First-principles data

PBEsol gives the (110) surface plane of Al (aluminum) (#225) (17.0 Å thick) (remark: doubtful) a density of states within about 0.2 eV of the Fermi level of 0.505 states/eV per atom.

PBEsol gives the (100) surface plane of AgSi4 (#69) (4.9 Å thick) a surface energy of 0.44 J/m².

PBEsol gives the (110) surface plane of ordered Hf0.5Zr0.5O2 (#88) (5.4 Å thick) a mean distance to the nearest neighbour of 2.054 Å, a distance between the film's outermost nuclei of 4.634 Å and a shortest distance between two atoms of 1.958 Å.

r2SCAN predicts that the (001) surface of CoTa2O6 (P42/mnm) (9.0 Å film) has a net moment of 0.33 μB per atom.